compound & symmetry & measured & method & remark & formation energy per atom [eV atom⁻¹] \\
\hline
orthorhombic Ge$_{2}$Mo & - & - & RPBE & - & -0.14 \\
Cl$_{2}$NbP$_{2}$W & P$\bar{6}$m2, hexagonal & - & DFT (r2SCAN) & doubtful: it includes the strain energy of another functional's geometry & -0.02 \\
GaSbTe3 & R3m & - & rVV10 & doubtful: it includes the strain energy of another functional's geometry & -0.09 \\
HfSe2 & P63/mmc & - & PET-MAD-S 1.6 (machine-learned potential) & doubtful: it includes the strain energy of another functional's geometry & -1.33 \\
Rb2PbO3 & Cmcm & - & DFT-PBEsol & - & -1.26 \\
In3As2Sb & Imm2 & - & DFT-PBE & doubtful: it includes the strain energy of another functional's geometry & -0.18 \\
Si$_{2}$Ta$_{3}$W & C2, monoclinic & - & PET-MAD-S 1.6 (machine-learned potential) & - & -0.50 \\
Cs3GdCl6 & Fm-3m & - & PBE+U & - & -2.51 \\
BrCl$_{3}$Mg$_{2}$ & P3m1, trigonal & - & DFT (LDA) & - & -2.13 \\
CuH$_{12}$N$_{2}$O$_{6}$Sn & P$\bar{1}$, triclinic & - & DFT (r2SCAN) & doubtful: it includes the strain energy of another functional's geometry & -0.88 \\
Al$_{2}$CuRh & Fm$\bar{3}$m, cubic & - & SCAN & doubtful: it includes the strain energy of another functional's geometry & -0.80 \\
cubic La$_{2}$O$_{3}$ & - & La2O3 (hexagonal, P-3m1): formation enthalpy -428.7 kcal/mol (298.15 K) & DFT (r2SCAN) & doubtful: it includes the strain energy of another functional's geometry & -3.76 \\
Sr2FeNiO6 & Fm-3m & - & DFT-PBEsol & - & -1.89 \\
Ge$_{2}$SiTi$_{3}$W$_{3}$ & P$\bar{6}$2m, hexagonal & - & PET-OMat-S (machine-learned potential) & - & -0.42 \\
Ca$_{2}$InO$_{6}$Ta & I4/m, tetragonal & - & DFT (r2SCAN) & - & -2.94 \\
CaClCsI$_{2}$ & P4/mmm, tetragonal & - & MACE-MPA-0 (machine-learned potential) & - & -1.97 \\
Zn$_4$Te$_2$SSe & P1, no. 1 & - & PET-OMat-S (machine-learned potential) & - & -0.58 \\
Ba$_{6}$Cr$_{2}$O$_{18}$W$_{3}$ & R$\bar{3}$m, rhombohedral & - & PBE+U & - & -2.83 \\
layered hexagonal AlN & - & AlN (hexagonal, P63mc): formation enthalpy -318 kJ/mol (298 K) & DFT (LDA) & - & -1.69 \\
C$_{2}$ILa$_{3}$ & P$\bar{3}$m1, trigonal & - & DFT-PBEsol & - & -0.50 \\
CuPdSn$_{8}$ & C222, orthorhombic & - & DFT-PBEsol & - & -0.12 \\
Hg3SeTe2 & P-3m1 & - & MACE-MPA-0 (machine-learned potential) & - & -0.04 \\
NbS$_{4}$W & P$\bar{6}$m2, hexagonal & - & PET-OMat-S (machine-learned potential) & doubtful: it includes the strain energy of another functional's geometry & -0.88 \\
Al$_{9}$Fe$_{2}$Ho & P6/mmm, hexagonal & - & DFT-PBE & - & -0.27 \\